Simulation summary

compound, space group, functional, result, experiment
Cr4InS8, #216, HSE06, theoretical band gap 0.00 eV, -
Ca3AlAs3, Cmce, r2SCAN+rVV10, mean Bader basin volume (Ca) 14.8 Å³; mean Bader basin volume (Al) 6.9 Å³; mean Bader basin volume (As) 41.2 Å³, -
Zr2Zn2In, P4/mbm, r2SCAN, reflectance (450 nm) 50 %; reflectance (550 nm) 50 %; reflectance (633 nm) 52 %; reflectance (650 nm) 52 %, -
MgGe2Se3, #71, r2SCAN shifted to the HSE06 gap, theoretical onset above band gap 0.17 eV; onset of direct absorption at 10 per μm 1.51 eV; direct absorption at 589 nm 49 per μm; efficiency of an ideal solar cell 0.5 μm thick by direct absorption 25.2 %, -
GaRu5Sc4, #123, r2SCAN, colour CIELAB (L*) 68; colour CIELAB (a*) -1; colour CIELAB (b*) -5; colour CIELAB (C*) 6, -
Al4CdO7, #15, r2SCAN, distance to the next valence band 0.30 eV, -
perovskite TiCdO3, #62, r2SCAN, electron mass (along a) 1.1 m_e; electron mass (along c) 1.1 m_e; electron mass (along b) 1.1 m_e, -
In2VO5, Pna21, r2SCAN+U, shear modulus 81.6 GPa; Young's modulus 213 GPa; Poisson ratio 0.31; density 6.39 g/cm³; hydrostatic bulk modulus 182 GPa; universal anisotropy index 0.08, "In2VO5 (Pnma): density 6.52 g/cm³ (single crystal, measured density)"
PtNb2Se2S4, #12, r2SCAN+rVV10, bulk modulus 44 GPa, -
RbNa2Ag3Sb2, R-3m, r2SCAN+rVV10, energy of formation -0.36 eV/atom, -
Ga2Cu2Sr, #139, r2SCAN, absorption of a small sphere in water (400 to 700 nm) 26 μm²/μm³; absorption of a small sphere in water (700 to 1350 nm) 3.3 μm²/μm³, -
Au5PtLi2, #139, r2SCAN, energy of formation -0.38 eV/atom, -
Sr3AsN, #62, r2SCAN+rVV10, nearest neighbours (Sr–N) 2.58 Å; nearest neighbours (Sr–As) 3.17 Å, -
CoZr2Si, #11, r2SCAN, mean Bader basin volume (Zr) 14.9 Å³; mean Bader basin volume (Co) 18.5 Å³; mean Bader basin volume (Si) 21.1 Å³, -
PuU2Na3S6, #12, HSE06, theoretical band gap 0.42 eV, -
Na3LiTeO5, P-1, r2SCAN, elastic constant (C11) 153 GPa; elastic constant (C12) 39.8 GPa; elastic constant (C13) 34.1 GPa; elastic constant (C22) 158 GPa; elastic constant (C23) 37.9 GPa; elastic constant (C33) 108 GPa, -